Formula  Space group  System  Method  Remark  Dislocation core energy per unit length (core radius r_c = b), average of the Al and N cores [eV/Å]  Total energy per unit length of dislocation line, E_core + E_el + E_SF, Al/N core average [eV/Å]  Prelogarithmic factor Kb²/4π [eV/Å]  Average excess volume per unit length of the Al-core and N-core dislocations [Å³/Å]
AlN  P63mc  Frank–Shockley partial, Burgers vector 1/6⟨2-203⟩, line along ⟨11-20⟩, fault plane (0001), lowest core structure found, dipole array with cores 16 Å apart  r2SCAN  not checked against measurements  1.630  2.500  0.814  1.5